{"compound": "C on Si's site with added H near the interface of nitrided SiO2 on 4H-SiC(11-20)", "system": "2.3 Å into the 4H-SiC from interface 1", "method": "HSE06 hybrid DFT", "remark": "one site in one model; not checked against measurements", "binding energy (bound if positive) versus interstitial H at a depth of 6.8 Å in 4H-SiC, Fermi energy at the CBM of 4H-SiC [eV]": 1.81}